Relaxed structures from a DFT study of interstitial H near the interface of Al2O3 on Si(001)

They can include metastable forms and reference structures, such as a clean host or a free molecule. Learned potentials proposed many of the starting structures, and made any amorphous part.

A periodic cell (Al54H5O93Si104, charge +1), relaxed in r2SCAN:
256
Lattice="10.8885 0 0 0 10.8885 0 0.0498 0.3116 31.9149" pbc="T T T"
O 4.047 7.079 0.09
Si 8.368 2.567 0.545
Si 0.252 5.288 0.51
Si 5.117 5.908 0.524
Si 6.009 10.424 0.483
Si 7.742 8.755 0.621
Si 10.697 0.422 0.68
Si 2.575 3.186 0.673
Si 3.053 8.243 0.691
Si 6.872 1.324 1.837
Si 1.396 6.952 1.792
Si 6.817 6.962 1.824
Si 1.442 1.543 1.936
Si 9.582 4.151 1.859
Si 9.497 9.679 1.876
Si 4.113 4.33 1.973
Si 4.319 9.666 1.983
Si 5.524 2.828 3.141
Si 8.221 5.578 3.145
Si 2.852 0.146 3.215
Si 0.045 8.3 3.16
Si 8.215 0.122 3.34
Si 0.022 2.843 3.31
Si 2.718 5.65 3.3
Si 5.552 8.256 3.357
Si 6.873 4.203 4.528
Si 9.573 6.941 4.548
Si 1.431 9.661 4.535
Si 4.168 1.523 4.585
Si 1.397 4.234 4.632
Si 9.581 1.485 4.67
Si 4.121 6.945 4.661
Si 6.891 9.626 4.696
Si 5.51 5.546 5.934
Si 0.088 0.11 5.951
Si 5.503 0.144 5.977
Si 2.788 2.86 5.952
Si 8.21 2.876 5.966
Si 0.035 5.598 5.961
Si 2.763 8.324 5.968
Si 8.261 8.267 5.999
Si 1.434 1.482 7.318
Si 6.869 1.502 7.341
Si 4.156 4.206 7.31
Si 9.577 4.229 7.329
Si 1.415 6.949 7.328
Si 6.866 6.904 7.322
Si 9.627 9.648 7.327
Si 4.129 9.668 7.331
Si 2.774 0.124 8.7
Si 8.257 0.126 8.674
Si 0.057 2.846 8.669
Si 5.501 2.865 8.69
Si 2.799 5.568 8.661
Si 8.226 5.571 8.704
Si 0.072 8.305 8.702
Si 5.504 8.289 8.668
Si 4.144 1.49 10.028
Si 1.429 4.209 10.018
Si 4.158 6.914 10.041
Si 9.585 6.959 10.046
Si 6.889 9.645 10.022
Si 9.599 1.486 10.065
Si 6.874 4.209 10.063
Si 1.415 9.654 10.082
Si 5.548 0.153 11.352
Si 2.77 2.826 11.38
Si 8.217 2.834 11.426
Si 0.071 5.591 11.359
Si 5.554 5.595 11.429
Si 2.784 8.258 11.395
Si 8.225 8.297 11.431
Si 0.047 0.12 11.461
Si 4.215 9.635 12.642
Si 4.183 4.161 12.685
Si 9.584 4.261 12.707
Si 1.434 1.485 12.803
Si 6.871 1.458 12.814
Si 1.407 6.91 12.773
Si 9.537 9.664 12.837
Si 6.919 6.939 12.854
Si 2.845 5.498 14.012
Si 2.88 10.919 14.027
Si 5.506 2.854 14.13
Si 10.883 2.909 14.073
Si 10.901 8.264 14.145
Si 5.535 8.392 14.109
Si 8.302 5.541 14.213
Si 8.167 11.01 14.273
Si 4.156 6.945 15.282
Si 1.462 4.196 15.398
Si 1.46 9.635 15.38
Si 4.163 1.421 15.46
Si 9.515 1.628 15.526
Si 6.868 4.17 15.539
Si 9.602 6.95 15.65
Si 6.769 9.668 15.721
Si 0.477 0.58 16.417
Si 2.214 2.207 16.429
Si 5.719 5.877 16.637
Si 0.479 5.809 16.75
Si 2.669 8.091 16.654
Si 7.982 8.091 17.019
Si 5.597 0.425 17.109
Si 7.996 2.701 17.057
O 6.877 6.882 17.286
O 1.573 6.966 17.267
O 6.97 1.378 17.536
H 4.938 5.308 17.752
O 3.59 8.705 17.817
H 0.232 0.326 17.866
O 2.56 1.994 18.151
O 0.269 5.071 18.202
H 3.476 2.16 18.416
O 8.541 8.759 18.37
O 8.396 3.31 18.483
O 5.136 0.438 18.75
Al 1.621 0.806 19.317
O 1.507 10.006 19.295
Al 7.032 0.89 19.427
Al 0.699 3.81 19.433
Al 3.763 8.258 19.472
O 8.797 0.61 19.601
O 0.382 2.096 19.588
O 2.292 4.611 19.623
Al 1.117 6.184 19.639
O 5.466 7.623 19.591
O 5.218 4.785 19.803
O 7.899 5.565 19.874
Al 8.657 9.598 19.926
Al 6.228 6.122 20.048
O 10.67 7.33 20.017
O 2.269 7.485 20.034
Al 7.741 3.742 20.161
O 6.596 2.341 20.285
O 6.92 10.147 20.277
Al 0.85 8.816 20.398
Al 4.411 0.208 20.466
O 2.856 1.06 20.563
Al 9.868 1.559 20.624
Al 3.757 4.479 20.601
O 10.871 4.951 20.578
Al 9.192 6.53 20.702
O 4.294 9.397 20.716
O 10.169 9.684 20.825
Al 6.056 8.697 20.964
O 8.121 8.073 21.074
O 9.143 3.099 21.175
O 4.088 3.065 21.62
O 6.114 6.629 21.787
O 5.278 0.752 21.898
O 10.676 0.954 22.045
Al 2.67 2.051 22.037
O 6.953 4.059 22.035
O 3.377 5.574 22.01
Al 5.839 2.531 22.05
O 1.451 3.371 22.134
O 1.373 9.254 22.143
Al 10.499 4.442 22.243
O 9.065 5.667 22.291
Al 10.608 10.047 22.539
O 6.231 9.153 22.723
Al 4.667 6.49 22.761
O 7.395 1.68 22.89
Al 8.214 8.427 22.874
Al 6.694 10.948 22.891
Al 8.336 3.131 22.991
Al 2.168 4.741 22.998
Al 7.237 5.577 23.103
O 0.711 5.673 23.113
O 10.003 8.321 23.201
O 8.375 10.216 23.213
O 3.989 7.972 23.296
O 2.087 1.112 23.381
Al 2.446 8.799 23.423
O 10.086 3.15 23.511
Al 0.308 1.707 23.674
O 5.303 2.737 23.941
O 5.476 5.552 23.976
Al 10.902 7.044 24.018
O 7.638 7.159 23.965
O 7.947 4.343 24.322
Al 5.002 9.218 24.26
O 10.68 10.862 24.264
O 2.961 4.066 24.384
O 5.799 10.852 24.5
O 1.478 7.903 24.614
O 3.257 9.91 24.579
Al 4.724 4.193 24.695
Al 9.064 10.497 24.844
Al 2.218 0.492 25.113
Al 5.114 1.442 25.084
O 1.018 2.027 25.425
O 10.226 6.182 25.391
Al 8.851 5.069 25.614
O 5.686 8.311 25.647
O 3.487 1.624 25.722
Al 7.369 7.682 25.655
O 8.512 9.062 25.699
Al 2.296 3.189 25.892
O 8.546 0.64 26.181
Al 1.961 8.413 26.273
O 7.687 6.097 26.448
O 1.479 10.212 26.415
O 4.442 4.341 26.468
O 1.832 4.951 26.487
O 5.891 2.05 26.559
O 9.859 4.226 26.822
O 3.449 7.446 26.774
Al 0.264 5.728 26.937
Al 3.358 5.705 27.077
Al 7.353 1.385 27.192
O 0.772 7.506 27.22
Al 5.169 8.115 27.423
Al 8.212 9.751 27.377
Al 4.704 2.861 27.667
O 7.239 8.284 27.686
Al 0.414 10.869 27.715
O 2.702 2.921 27.767
O 9.938 9.722 27.931
Al 9.673 2.975 28.009
O 7.961 2.651 28.198
Al 7.596 6.58 28.18
O 7.04 10.889 28.21
O 10.606 1.509 28.343
O 5.633 6.542 28.26
O 4.665 9.433 28.377
O 9.422 6.871 28.531
Al 10.61 8.133 28.509
O 0.52 5.205 28.689
O 4.414 1.351 28.754
O 5.582 3.777 28.942
O 3.296 5.286 28.861
O 1.79 10.927 28.915
Al 2.686 1.535 28.953
Al 1.9 4.187 28.983
Al 5.44 10.757 29.119
O 7.946 5.216 29.299
Al 4.989 5.399 29.418
Al 7.258 3.634 29.54
Al 9.8 5.396 29.628
O 9.911 3.508 29.695
O 1.637 2.657 29.935
O 0.539 8.577 29.904
Al 10.831 2.05 30.193
Al 1.401 9.931 30.369
O 5.704 10.928 30.831
O 0.392 0.407 31.03
O 5.536 5.535 31.028
O 7.531 3.15 31.156
O 10.298 6.015 31.163
H 8.213 8.691 31.151
H 3.457 2.885 31.514
O 2.644 9.6 31.468
O 9.781 1.963 31.877
O 1.525 4.561 31.906

A periodic cell (Al54H5O93Si104, charge +1), relaxed in r2SCAN:
256
Lattice="10.8885 0 0 0 10.8885 0 0.0498 0.3116 31.9149" pbc="T T T"
O 4.076 7.104 0.078
Si 0.27 5.307 0.488
Si 5.143 5.933 0.524
Si 6.029 10.432 0.488
Si 8.382 2.576 0.555
Si 2.597 3.22 0.635
Si 7.768 8.773 0.612
Si 10.709 0.421 0.687
Si 3.075 8.262 0.679
Si 6.886 1.337 1.839
Si 9.612 4.164 1.846
Si 1.417 6.969 1.773
Si 6.848 6.982 1.815
Si 1.471 1.567 1.901
Si 9.514 9.688 1.881
Si 4.13 4.351 1.955
Si 4.338 9.682 1.978
Si 5.543 2.852 3.128
Si 8.254 5.598 3.128
Si 0.074 8.316 3.15
Si 2.877 0.177 3.195
Si 8.237 0.14 3.336
Si 0.055 2.86 3.288
Si 2.74 5.671 3.282
Si 5.58 8.276 3.344
Si 6.9 4.228 4.506
Si 9.601 6.961 4.534
Si 1.46 9.688 4.512
Si 4.192 1.549 4.57
Si 9.612 1.507 4.648
Si 1.423 4.256 4.612
Si 4.147 6.966 4.641
Si 6.915 9.646 4.685
Si 0.119 0.136 5.929
Si 2.814 2.889 5.935
Si 8.242 2.902 5.938
Si 0.067 5.622 5.941
Si 5.54 5.572 5.912
Si 2.796 8.354 5.941
Si 5.531 0.172 5.957
Si 8.291 8.291 5.981
Si 1.461 1.51 7.295
Si 6.902 1.532 7.311
Si 4.185 4.239 7.287
Si 9.608 4.253 7.302
Si 6.896 6.931 7.3
Si 1.45 6.979 7.298
Si 4.16 9.696 7.308
Si 9.658 9.678 7.302
Si 8.29 0.159 8.646
Si 0.088 2.877 8.646
Si 2.835 5.611 8.637
Si 5.538 8.321 8.645
Si 2.807 0.155 8.67
Si 5.535 2.896 8.654
Si 8.261 5.597 8.672
Si 0.112 8.338 8.668
Si 4.184 1.52 9.989
Si 9.627 1.519 10.04
Si 1.468 4.245 9.984
Si 6.902 4.241 10.025
Si 4.193 6.958 10.025
Si 9.629 6.986 10
Si 6.926 9.68 9.994
Si 1.453 9.686 10.05
Si 5.58 0.187 11.322
Si 2.821 2.866 11.334
Si 0.115 5.63 11.322
Si 0.091 0.155 11.422
Si 8.234 2.87 11.39
Si 5.594 5.631 11.396
Si 2.824 8.312 11.382
Si 8.274 8.323 11.379
Si 9.603 4.307 12.645
Si 4.246 9.702 12.643
Si 1.481 1.533 12.742
Si 4.228 4.198 12.653
Si 1.452 6.946 12.741
Si 6.886 1.5 12.786
Si 6.965 6.983 12.805
Si 9.589 9.678 12.781
Si 0.036 2.957 13.969
Si 2.891 5.533 13.976
Si 2.924 11.023 14.024
Si 5.526 2.896 14.129
Si 0.068 8.302 14.115
Si 5.588 8.427 14.07
Si 8.347 5.593 14.165
Si 8.202 11.015 14.186
Si 4.237 6.959 15.247
Si 1.486 4.21 15.313
Si 1.529 9.679 15.332
Si 9.604 1.602 15.369
Si 4.148 1.535 15.523
Si 6.935 4.212 15.497
Si 9.661 6.974 15.613
Si 6.825 9.706 15.673
Si 0.541 0.605 16.366
Si 2.189 2.324 16.545
Si 5.801 5.915 16.634
Si 2.757 8.14 16.585
Si 0.569 5.842 16.689
Si 8.146 2.684 16.873
Si 5.661 0.506 17.015
Si 8.056 8.131 16.966
O 1.633 7.037 17.111
O 6.93 6.954 17.274
O 7.083 1.413 17.436
H 0.179 0.377 17.8
H 5.042 5.357 17.772
O 3.641 8.71 17.804
O 0.465 5.095 18.148
O 2.141 2.418 18.218
O 8.752 3.317 18.233
O 8.645 8.776 18.32
O 5.231 0.542 18.689
Al 1.611 0.886 19.24
Al 0.948 3.653 19.218
Al 7.024 0.889 19.314
O 1.498 10.065 19.291
Al 3.726 8.231 19.454
O 8.754 0.645 19.635
O 0.346 2.045 19.735
H 5.954 3.216 19.729
O 2.342 4.673 19.741
Al 1.083 6.08 19.724
O 5.384 7.483 19.699
Al 8.175 3.757 19.835
O 5.221 4.617 19.838
O 7.91 5.528 19.819
O 6.739 2.595 19.889
Al 8.664 9.602 19.872
O 2.216 7.486 19.996
Al 6.21 5.989 20.132
O 10.66 7.263 20.102
O 6.919 10.102 20.116
Al 4.42 0.271 20.352
O 10.862 4.748 20.444
Al 0.85 8.814 20.354
O 2.873 1.104 20.51
O 4.313 9.456 20.602
Al 9.879 1.487 20.683
Al 3.757 4.429 20.695
Al 9.147 6.545 20.721
O 10.153 9.677 20.802
Al 6.034 8.734 20.868
O 8.074 8.052 21.045
O 9.097 3.028 21.172
O 5.446 0.839 21.698
O 4.077 3.025 21.743
O 6.142 6.476 21.854
Al 2.611 2.011 22.026
O 10.615 0.891 22.126
O 3.402 5.539 22.087
O 1.355 9.223 22.129
O 1.445 3.349 22.18
O 6.854 3.991 22.176
Al 10.537 4.365 22.152
O 9.057 5.59 22.245
Al 5.776 2.566 22.342
Al 10.595 9.989 22.546
O 6.21 9.153 22.641
Al 4.686 6.464 22.82
Al 8.166 8.405 22.851
Al 6.696 10.94 22.868
O 7.373 1.675 22.982
Al 8.321 3.139 22.979
Al 2.158 4.713 23.046
O 0.699 5.657 23.041
Al 7.209 5.524 23.146
O 3.986 7.975 23.249
O 9.965 8.278 23.169
O 8.344 10.185 23.228
O 2.061 1.071 23.387
Al 2.416 8.757 23.411
O 10.076 3.128 23.476
Al 0.269 1.675 23.704
Al 10.878 6.997 23.982
O 7.616 7.142 23.958
O 5.252 2.712 24.088
O 5.442 5.558 24.093
Al 4.959 9.201 24.243
O 10.677 10.796 24.304
O 2.931 4.04 24.446
O 7.963 4.329 24.354
O 5.707 10.849 24.422
O 1.456 7.852 24.597
O 3.208 9.856 24.594
Al 4.681 4.199 24.792
Al 9.048 10.463 24.858
Al 2.157 0.443 25.122
Al 5.047 1.377 25.178
O 0.971 1.998 25.439
O 10.234 6.152 25.38
Al 8.855 5.06 25.633
O 5.667 8.316 25.63
Al 7.348 7.665 25.65
O 8.499 9.031 25.713
O 3.417 1.56 25.773
Al 2.248 3.153 25.94
O 8.501 0.608 26.185
Al 1.94 8.384 26.26
O 1.444 10.173 26.429
O 4.424 4.316 26.549
O 1.817 4.932 26.515
O 7.682 6.09 26.451
O 5.838 1.982 26.632
O 9.858 4.22 26.843
O 3.431 7.422 26.778
Al 0.257 5.712 26.95
Al 3.331 5.688 27.13
Al 7.338 1.362 27.224
O 0.754 7.487 27.219
Al 5.15 8.102 27.42
Al 8.19 9.727 27.39
Al 4.675 2.842 27.738
O 7.199 8.268 27.684
Al 0.389 10.847 27.728
O 2.667 2.908 27.811
O 9.914 9.702 27.946
Al 9.66 2.966 28.021
O 7.944 2.649 28.2
Al 7.576 6.569 28.181
O 7.034 10.867 28.243
O 5.605 6.522 28.257
O 10.577 1.49 28.352
O 4.649 9.431 28.361
O 9.4 6.866 28.532
Al 10.599 8.115 28.514
O 0.508 5.204 28.712
O 4.379 1.336 28.808
O 3.276 5.273 28.914
O 1.764 10.908 28.919
Al 2.651 1.517 28.986
O 5.567 3.762 28.988
Al 1.873 4.183 29.067
Al 5.421 10.74 29.137
O 7.932 5.208 29.299
Al 4.98 5.394 29.442
Al 7.251 3.628 29.557
Al 9.782 5.393 29.633
O 9.896 3.5 29.702
O 0.54 8.55 29.905
O 1.603 2.629 29.975
Al 10.797 2.027 30.206
Al 1.386 9.912 30.374
O 5.709 10.918 30.839
O 0.367 0.379 31.031
O 5.569 5.556 31.032
H 8.239 8.72 31.139
O 7.538 3.15 31.168
O 10.285 6.026 31.159
H 3.488 2.939 31.47
O 2.656 9.61 31.451
O 1.552 4.598 31.847
O 9.786 1.96 31.882

A periodic cell (Al54H5O93Si104, net moment 1 μB), relaxed in r2SCAN:
256
Lattice="10.8885 0 0 0 10.8885 0 0.0498 0.3116 31.9149" pbc="T T T"
O 1.468 4.255 -0.002
O 4.045 7.09 0.099
Si 0.245 5.292 0.521
Si 5.114 5.919 0.536
Si 6.006 10.427 0.498
Si 8.364 2.571 0.555
Si 7.739 8.762 0.636
Si 10.695 0.425 0.691
Si 2.571 3.195 0.681
Si 3.05 8.251 0.705
Si 6.867 1.331 1.849
Si 1.39 6.959 1.801
Si 6.815 6.97 1.838
Si 1.44 1.549 1.944
Si 9.576 4.157 1.87
Si 9.495 9.686 1.889
Si 4.11 4.338 1.98
Si 4.314 9.674 1.998
Si 2.849 0.157 3.23
Si 5.521 2.838 3.154
Si 8.219 5.587 3.159
Si 0.044 8.309 3.174
Si 0.019 2.85 3.318
Si 2.716 5.658 3.308
Si 8.213 0.131 3.352
Si 5.55 8.265 3.371
Si 6.87 4.213 4.542
Si 1.429 9.671 4.55
Si 4.165 1.535 4.6
Si 1.394 4.244 4.641
Si 9.571 6.952 4.563
Si 9.579 1.495 4.681
Si 4.117 6.954 4.673
Si 6.89 9.637 4.709
Si 5.506 5.557 5.948
Si 0.086 0.123 5.964
Si 5.503 0.156 5.99
Si 2.783 2.874 5.966
Si 8.21 2.887 5.976
Si 0.036 5.609 5.972
Si 2.762 8.334 5.981
Si 8.26 8.28 6.013
Si 1.43 1.496 7.332
Si 4.15 4.222 7.325
Si 9.578 4.239 7.338
Si 6.863 6.917 7.335
Si 1.415 6.961 7.343
Si 4.13 9.679 7.343
Si 9.624 9.664 7.341
Si 6.869 1.517 7.353
Si 2.775 0.137 8.705
Si 8.255 0.143 8.689
Si 0.056 2.86 8.685
Si 5.497 2.878 8.696
Si 2.799 5.588 8.682
Si 8.227 5.583 8.706
Si 0.074 8.322 8.71
Si 5.505 8.302 8.684
Si 4.146 1.498 10.034
Si 1.432 4.22 10.034
Si 9.582 6.974 10.043
Si 6.889 9.661 10.038
Si 9.595 1.503 10.084
Si 6.87 4.225 10.062
Si 4.157 6.938 10.068
Si 1.421 9.671 10.089
Si 5.543 0.167 11.364
Si 2.776 2.83 11.38
Si 8.194 2.851 11.427
Si 0.072 5.615 11.352
Si 5.564 5.612 11.433
Si 2.786 8.293 11.417
Si 8.231 8.308 11.427
Si 0.063 0.141 11.461
Si 4.201 4.161 12.675
Si 9.563 4.293 12.679
Si 4.205 9.68 12.686
Si 1.447 1.5 12.813
Si 6.853 1.476 12.827
Si 1.406 6.93 12.772
Si 9.556 9.669 12.82
Si 6.918 6.971 12.858
Si 10.879 2.938 13.996
Si 2.849 5.507 13.958
Si 0.034 8.285 14.145
Si 5.536 8.414 14.119
Si 2.884 10.978 14.083
Si 5.481 2.851 14.158
Si 8.308 5.581 14.19
Si 8.179 11.008 14.221
Si 1.482 4.177 15.308
Si 4.154 6.925 15.258
Si 9.556 1.609 15.422
Si 1.472 9.642 15.408
Si 6.885 4.196 15.496
Si 4.114 1.492 15.569
Si 9.615 6.976 15.645
Si 6.806 9.702 15.702
Si 0.501 0.603 16.412
Si 2.164 2.309 16.556
Si 0.513 5.794 16.645
Si 5.73 5.881 16.616
Si 2.711 8.093 16.644
Si 8.079 2.707 16.897
Si 5.653 0.474 17.044
Si 7.982 8.1 17.006
O 6.864 6.906 17.272
O 1.611 6.949 17.373
O 6.999 1.496 17.525
H 4.956 5.316 17.739
H 0.107 0.35 17.83
O 3.701 8.693 17.762
O 0.368 5.039 18.109
O 2.156 2.486 18.235
O 8.68 3.35 18.251
O 8.52 8.726 18.398
O 5.261 0.335 18.686
Al 1.647 0.916 19.225
Al 0.954 3.674 19.221
Al 1.322 6.325 19.253
O 1.531 10.097 19.262
Al 7.026 0.895 19.359
Al 3.896 8.3 19.424
O 8.784 0.581 19.505
O 0.346 2.038 19.721
O 2.282 4.812 19.711
O 5.538 7.554 19.68
H 5.987 3.086 19.81
Al 8.897 4.107 19.791
O 5.263 4.717 19.8
O 8.07 5.687 19.799
O 2.371 7.6 19.945
Al 8.665 9.632 19.9
Al 6.332 6.016 20.116
O 10.83 7.21 20.051
O 6.259 2.243 20.245
O 10.584 4.515 20.343
Al 0.953 8.847 20.349
Al 4.48 0.297 20.429
O 6.961 10.218 20.378
O 2.91 1.124 20.486
Al 9.834 1.462 20.616
Al 3.778 4.527 20.616
O 4.383 9.462 20.653
Al 9.252 6.704 20.755
O 10.201 9.628 20.769
Al 6.091 8.739 20.958
O 8.862 2.877 21.057
O 8.127 8.12 21.106
O 4.056 3.121 21.68
O 6.198 6.549 21.845
O 5.206 0.752 21.991
Al 2.65 2.062 21.982
O 3.451 5.623 22.028
O 10.563 0.874 22.081
O 1.478 3.444 22.072
O 1.388 9.245 22.126
Al 5.784 2.551 22.17
O 6.829 4.051 22.183
Al 10.622 4.435 22.162
O 9.154 5.633 22.212
Al 10.607 9.988 22.517
O 6.243 9.126 22.745
Al 4.732 6.511 22.799
O 7.35 1.673 22.912
Al 8.294 3.142 22.853
Al 8.171 8.437 22.913
Al 6.671 10.948 22.904
Al 2.233 4.766 22.971
O 0.767 5.71 23.005
Al 7.211 5.529 23.158
O 9.989 8.293 23.165
O 2.028 1.142 23.332
O 10.083 3.141 23.339
O 4.008 7.991 23.291
O 8.36 10.21 23.256
Al 2.45 8.786 23.409
Al 0.248 1.681 23.639
O 5.259 2.733 24.015
Al 10.911 7.018 23.971
O 7.671 7.126 23.988
O 5.463 5.597 24.083
O 8.015 4.326 24.316
Al 4.988 9.224 24.277
O 10.708 10.812 24.286
O 2.943 4.092 24.402
O 5.782 10.837 24.534
O 1.474 7.888 24.597
O 3.222 9.916 24.567
Al 4.707 4.207 24.734
Al 9.078 10.479 24.863
Al 2.142 0.483 25.073
Al 5.058 1.413 25.115
O 0.959 2.04 25.392
O 10.269 6.148 25.356
Al 8.874 5.067 25.606
O 3.415 1.6 25.71
Al 7.371 7.668 25.668
O 5.684 8.302 25.653
O 8.524 9.04 25.716
Al 2.262 3.171 25.88
O 8.538 0.616 26.2
Al 1.942 8.407 26.262
O 1.456 10.202 26.421
O 4.438 4.332 26.504
O 1.831 4.937 26.512
O 7.714 6.09 26.46
O 5.842 2.008 26.593
O 9.87 4.227 26.83
O 3.434 7.442 26.778
Al 0.268 5.719 26.936
Al 3.357 5.7 27.093
Al 7.332 1.373 27.193
O 0.754 7.501 27.213
Al 5.163 8.11 27.428
Al 8.206 9.746 27.387
Al 4.687 2.859 27.699
O 7.228 8.277 27.691
Al 0.403 10.857 27.728
O 2.685 2.905 27.771
Al 9.664 2.969 28.005
O 9.928 9.714 27.953
O 7.949 2.651 28.182
Al 7.594 6.574 28.188
O 7.033 10.883 28.227
O 10.596 1.502 28.345
O 5.623 6.532 28.259
O 4.661 9.429 28.382
Al 10.607 8.125 28.517
O 9.41 6.875 28.552
O 0.513 5.212 28.698
O 4.395 1.348 28.785
O 3.291 5.277 28.876
O 1.778 10.919 28.924
Al 2.667 1.529 28.965
O 5.576 3.77 28.965
Al 1.889 4.183 28.982
Al 5.43 10.753 29.134
O 7.939 5.21 29.304
Al 4.985 5.396 29.432
Al 7.259 3.626 29.544
Al 9.794 5.394 29.635
O 9.898 3.504 29.691
O 1.62 2.656 29.94
O 0.55 8.565 29.905
Al 10.816 2.047 30.202
Al 1.392 9.927 30.382
O 5.7 10.922 30.844
O 0.378 0.402 31.035
O 5.537 5.551 31.037
O 7.531 3.143 31.158
O 10.29 6.011 31.17
H 8.207 8.701 31.162
H 3.447 2.897 31.514
O 2.639 9.606 31.478
O 9.78 1.968 31.882
